Simulation summary

According to DFT (r2SCAN), a (111)-oriented surface of spinel Ni₂GeO₄ has a surface energy of 1.9 J/m².
At the hybrid DFT (HSE06) level, monoclinic Cu₂Ga₂TeSe₃ in C2 shows a theoretical band gap of 1.3 eV.
At the DFT (r2SCAN) level, BeGeAs2 in I-42d shows an energy of the cheapest swap of two unlike atoms of 0.84 eV.
At the DFT (r2SCAN) level, rhombohedral AuNbF₆ in R-3 shows a density of 5.17 g/cm³ and a cohesive energy of 4.45 eV/atom.
According to DFT (r2SCAN), orthorhombic K₂SiAs₂ in Ibam has a formation energy of -0.6 eV per atom.
At the DFT (r2SCAN) level, tetragonal Hf₄TaN₄ in I4/m shows an energy of the cheapest swap of two unlike atoms of 0.68 eV.
According to DFT (r2SCAN), cubic Al₃₂AsN₃₁ in P-43m has a bulk modulus of 202 GPa.
At the the study of doping limits (r2SCAN, against HSE06's band edges) level, monoclinic TlGe₃SbTe₅ in Cm shows a p-type doping limit above the valence-band top of -0.15 eV, a n-type doping limit below the conduction-band bottom of 0.77 eV and a lower doping limit of -0.15 eV.
According to DFT (r2SCAN), Nb36ZnGa17C18 in P-6m2 has a density of 7.68 g/cm³, an energy above competing phases of 2 meV/atom, a cohesive energy of 6.41 eV/atom and a states at Fermi level of 0.44 per eV per atom.
At the r2SCAN+U level, Sc3MoO6 in Ia-3 shows a shear modulus of 78 GPa and a Young's modulus of 205 GPa.
According to derived from a search for surface states (r2SCAN), monoclinic Th(NO₃)₂(OH)₂·2H₂O in C2/c (remark: may differ on a face or cut of like energy) has a share of the crystal's semilocal gap that the face keeps of 97 %.
According to r2SCAN+U, monoclinic Er₈Mn₃Mo₅O₂₈ in C2 (remark: 4f moments left out; the magnetic order is undecided) has a largest atomic moment of 3.93 μB, a magnetisation of 0.00 T and a lead of parallel spins over the best other order of -2 meV per magnetic atom.